GFN1-xTB (tight binding) run on rhombohedral GeSi13 in #160 finished: hole effective mass (harmonic mean over directions) = 0.293 m₀
r2SCAN+SOC run on hexagonal ZrAuAl in #187 finished: density of states N(E) averaged over approximately EF ± 0.4 eV = 0.333 states/eV per atom